First-principles data

* cubic gallium(III) phosphide (F4̄3m), Ga-site Si at the Ga core of the 90° Lomer dislocation, Burgers vector 1/2⟨110⟩, line along ⟨110⟩, glide plane (001), core structure: 5/7 ring, one defect per 15.4 Å of line: r²SCAN (remark: this method missed its lab check in Si; includes the potential of a charged line, which depends on the cell; the crystal between the cell's cores is strongly sheared) segregation energy to the dislocation for charge state +1, sign chosen so that positive means attraction 1.13 eV
* cubic germanium (Fd3̄m), nitrogen replacing germanium at the Shockley partial of 90° character, Burgers vector 1/6⟨112⟩, line along ⟨110⟩, glide plane (111), core structure: glide set, with the double-period reconstruction, one defect per 16.1 Å of line: HSE06 on r²SCAN geometries (remark: the same calculation in r2SCAN missed its lab check in Si; an electronic state is unsure) segregation energy to the dislocation for charge state -1, sign chosen so that positive means attraction 1.35 eV, segregation energy to the dislocation for charge state +1, sign chosen so that positive means attraction 1.08 eV
* cubic carborundum (F4̄3m), Al replacing Si at a full screw dislocation, Burgers vector 1/2⟨110⟩, line along ⟨110⟩, core structure: glide set, reconstructed with a double period, one defect per 12.3 Å of line: r²SCAN (remark: this method missed its lab check in Si) segregation energy to the dislocation for charge state -1, sign chosen so that positive means attraction 0.55 eV
* GaAs (F-43m), Mn on Ga's site at the Ga core of the Frank partial of vacancy type, Burgers vector 1/3⟨111⟩, line along ⟨110⟩, fault plane (111), lowest core structure found, one defect per 16.0 Å of line: r²SCAN (remark: this method missed its lab check in Si; includes the potential of a charged line, which depends on the cell) segregation energy to the dislocation with EF at VBM + 0.09 eV, sign chosen so that positive means attraction 0.69 eV, segregation energy to the dislocation with EF at VBM + 0.85 eV, sign chosen so that positive means attraction 0.54 eV
* Si (Fd-3m), Bi on Si's site at the perfect screw dislocation, Burgers vector 1/2⟨110⟩, line along ⟨110⟩, core structure: glide set, reconstructed with a double period, one defect per 15.4 Å of line: HSE06 on r²SCAN geometries (remark: the same calculation in r2SCAN missed its lab check) segregation energy to the dislocation with EF at VBM + 0.22 eV, sign chosen so that positive means attraction 0.39 eV, segregation energy to the dislocation with EF at VBM + 0.95 eV, sign chosen so that positive means attraction 0.57 eV
* cubic indium(III) phosphide (F4̄3m), substitutional In on the P site at the In-core 30° Shockley partial, Burgers vector 1/6⟨112⟩, line along ⟨110⟩, glide plane (111), core structure: glide set, with its core atoms paired along the line, one defect per 16.7 Å of line: HSE06 on r²SCAN geometries (remark: the same calculation in r2SCAN missed its lab check in Si) segregation energy to the dislocation for charge state 0, sign chosen so that positive means attraction 1.29 eV